At the r2SCAN ΔSCF level, an O atom (of a hydroxyl; neighbours Ga at 1.81 Å (which has 4 O), Zn at 1.98 Å (4 O); H at 0.966 Å; 0.97 Å from the defect) at interstitial H (charge +1; as a hydroxyl; nearest metals Ga at 2.4 Å, Zn at 2.6 Å, Ga at 3.2 Å, In at 3.2 Å and Ga at 3.4 Å) in low-density non-crystalline InGaZnO4 (mass density 4.75 g/cm³) (remark: a learned potential made the glass; includes a lasting rearrangement of the glass; without the cell's charged background, about 0.2 eV higher per unit of positive charge) shows a core-electron binding energy shift ΔCEBE of O 1s from the O mean in the defect-free film of 1.65 eV.
According to rev-vdW-DF2, Si-terminated PtSi(011) slab (axes b < a < c) carrying adsorbed SiH2Cl2 (remark: this method missed its lab check on binding energies) has a harmonic Gibbs free energy of adsorption at 10 Pa and 200 °C of 0.80 eV, a harmonic Gibbs free energy of adsorption at 10 Pa and 300 °C of 1.02 eV and a harmonic Gibbs free energy of adsorption at 10 Pa and 400 °C of 1.25 eV.
At the r2SCAN+rVV10 level, the reaction MoOCl4 → MoOCl3* + Cl* on Cu2O(100) with 5.6 bridging OH per nm² (a model of copper's native oxide) (1.43 nm² cell) shows a qB(reacting Cu, TS) from Bader charge analysis of 0.66 e, a qB(reacting O, TS) from Bader charge analysis of -1.21 e, a qB(reacting Mo, TS) from Bader charge analysis of 2.23 e and a qB(reacting Cl, TS) from Bader charge analysis of -0.72 e.
According to r2SCAN, layered hexagonal (held flat) GaN with Mg on 8.33% of the cation sites and Zr on 8.33% of the cation sites (stress-free, one quasi-random Ga40Mg4Zr4N48 cell) (remark: the same calculation in HSE06 missed its lab check) has a calculated band gap (counting any defect levels) of 1.8 eV.
According to r2SCAN, a Ga atom (bonded to 4 O; 3.19 Å from the defect) at interstitial H (charge -1; as H on metal; nearest metals In at 1.9 Å, Zn at 2.0 Å, In at 2.0 Å, Ga at 3.2 Å and In at 3.5 Å) in a-In–Ga–Zn–O with cation ratio In:Ga:Zn = 4:1:1 (remark: not checked against measurements; a learned potential made the glass; usually not the lowest form at this charge; without the cell's charged background, about 0.2 eV higher per unit of positive charge; with the core hole its sign may differ) has an initial-state contribution to the Ga 1s binding energy shift from the average over Ga atoms in the defect-free film of -0.11 eV and a Ga 1s binding energy shift without final-state effects, relative to the same atom in the absence of the defect of 0.00 eV.
At the rev-vdW-DF2 level, CH2CNC* + O* -> CHCNC* + OH* on Ru (10-15) (remark: this method missed its lab check) shows a ΔE‡ from the separately adsorbed reactants of 2.02 eV.
According to HSE06 on r2SCAN geometries, the I1 stacking fault on (0001) in hexagonal SiC [P63mc, hexagonal] (repeated every 48 Å) has a calculated Eg without the fault of 3.160 eV.
According to r2SCAN, an O vacancy whose neighbors include 2 N in place of 2 O, near the interface of a-SiO2 on a-InGaZnO4 (1.3 Å into the amorphous InGaZnO4 from interface 1) (remark: one site in one model; the glass itself may hold the carrier; the defect moves or rebonds away from this site; a nearby site is lower; a lower state of another sort isn't counted; includes a wider rearrangement of the stack; an unsure charge correction; the same calculation in HSE06 missed its lab check) has a thermodynamic charge-state transition energy (+4/+3) measured from the valence band top of amorphous InGaZnO4 of 0.52 eV.
According to r2SCAN+rVV10, one NH3 molecule in low-density amorphous SiO2 network (remark: not checked against measurements; the glass is a bond-switching model) has a median over 5 cells of the minimum solution energy (relative to the free gas, negative if bound) of -0.77 eV and a median solution energy over 5 cells with zero-point correction (most favourable site in each, relative to the free gas, negative if bound) of -0.61 eV.
At the ωB97M-V//ωB97X-D3(BJ) level, the gas-phase dissociation Ni(OMe)2⁻ → Ni(OMe)⁻ + OCH3 (remark: not checked against measurements; a ground state's spin is unsure; an electronic state is unsure) shows a fragmentation energy at 0 K of 3.98 eV.
According to r2SCAN with spin–orbit coupling, cubic Ni2VGa [Fm-3m, cubic] (r2SCAN structure) (remark: the lattice has imaginary phonons at 295 K in one or more functionals) has a ρ₀λ product (constant mean free path approximation) of 11.2 ×10⁻¹⁶ Ω m².
According to PBEsol on rescaled r2SCAN geometries (VASP), S on Si's site at the I3 (T2) stacking fault on (0001) in Si [P63/mmc] (charge 0, relative to its site in the bulk) (remark: not checked against measurements) has a relative energy of the site with local hexagonal stacking at a distance of 1.2 Å from the middle of the fault of 0.090 eV and a segregation energy in a cubic-stacked layer 2.0 Å from the fault centre of -0.017 eV.
According to r2SCAN-D4//ωB97X-D3(BJ), the gas-phase dissociative ionization e⁻ + TaEtCl4 → TaCl4 + C2H5⁺ + 2 e⁻ (remark: not checked against measurements) has a thermodynamic threshold energy at 0 K of 10.40 eV.
At the r2SCAN+rVV10 level, the reaction Ru(dmbd)(CO)3 → Ru(dmbd)(CO)2* + CO* (Ru(dmbd)(CO)3 = tricarbonyl(2,3-dimethylbutadiene)ruthenium) at a full inhibitor layer of 3-hexyne (bound by hexyne → C6H9* + ½ H2; 2.8 per nm²) on TiN (100), bare (1.78 nm² cell) (remark: an unconfirmed saddle) shows a qB(reacting Ti, TS) from Bader charge analysis of 1.85 e, a qB(reacting Ru, TS) from Bader charge analysis of 0.88 e and a qB(reacting C, TS) from Bader charge analysis of 0.73 e.
At the RPBE//rev-vdW-DF2 level, hexagonal Ru2B3 [P63/mmc, hexagonal] (remark: not checked against measurements) shows a harmonic formation enthalpy at 298 K of -0.342 eV/atom.
According to LAK + Boltzmann transport with a constant mean free path, Pt2Te3 [R-3m] (r2SCAN structure) (remark: the same calculation in r2SCAN missed its lab check; without dispersion, so weakly bound layers or chains may lie too far apart; so anisotropic that a polycrystal's value can lie far from the mean) has an apparent carrier conc. n_Hall at 295 K (from magnitude of avg. RH) of 0.820 ×10²² cm⁻³ and a Hall mobility at 295 K divided by the mean free path in nm of 2.39 cm²/Vs.